At the SevenNet-0 (machine-learned potential) level, Sc2Nb2AuAg (space group No. 8) shows a volume per atom of 19.5 Å3/atom.
At the PET-OMat-S (machine-learned potential) level, Co2Pt2CuNi (space group No. 31) (2/2 SL) shows a Voigt–Reuss–Hill shear modulus of 82.73 GPa and an E_VRH of 216.4 GPa.
At the HSE03 level, ZrPtGe (space group No. 216) shows a calculated electronic band gap of 1.46 eV.
According to PBE+D3(BJ), a 2D form of SbBiSeTe2 has a ΔE_f of -0.16 eV atom⁻¹.
At the PET-OMat-S (machine-learned potential) level, Cd4TeSSe2 (space group No. 156) (2/2 SL) shows a ΔE_f of -0.57 eV atom⁻¹.
At the LDA level, MoWSe3Te (space group No. 156) (2/2 SL) shows a calculated electronic band gap of 0.56 eV.
According to PBE, ZrSnS2Se2 (space group No. 5) (1/1 SL) has a volume per atom of 33.5 Å3/atom.
At the PBE+D3(BJ) level, a 2D form of ScBiSe2Te shows a calculated direct gap E_g,dir of 0.773 eV.
According to LDA, Hf2CN (space group P-6m2) (remark: doubtful: it includes the strain energy of another functional's geometry) has a ΔE_f of -1.45 eV atom⁻¹.
According to r²SCAN, Ba2AgAuBi2 (space group No. 187) (1/1 SL) has a N(E) within ~0.4 eV of E_F of 0.070 states/eV per atom.
At the PBEsol level, ordered Al0.5Ga0.5P (space group No. 115) (4/4 SL) shows a mass density of 3.248 g cm⁻³, a ⟨d_NN⟩ of 2.361 Å, an a-axis length of 3.859 Å, a lattice parameter c of 21.79 Å, a mean Al–neighbor distance (4 nearest neighbors) of 2.366 Å and a mean Ga–neighbor distance (4 nearest neighbors) of 2.358 Å.
According to PBE, ordered Hf0.5Ti0.5C (space group No. 123) (remark: doubtful: it includes the strain energy of another functional's geometry) has a ΔE_f of -0.86 eV atom⁻¹.
According to PBE+D3(BJ), a sheet of GaTe has a ΔE_f of -0.23 eV atom⁻¹.
According to MACE-MPA-0 (machine-learned potential), ordered Mg0.5Cd0.5O (space group No. 115) has a Voigt–Reuss–Hill shear modulus of 30.26 GPa, an E_VRH of 82.18 GPa, a C11 of 152.3 GPa, a C12 of 48.00 GPa, a C13 of 86.17 GPa and a C33 of 121.6 GPa.
At the r²SCAN+rVV10 level, W2ReMoSe8 (space group P-6m2) (1 + 1 superlattice) (remark: doubtful: it includes the strain energy of another functional's geometry) shows a ΔE_f of -0.51 eV atom⁻¹.
According to LDA, a 2D form of WS2 (bilayer, 180° twist, S on top of W) has an E_vac − E_CBM of 4.17 eV.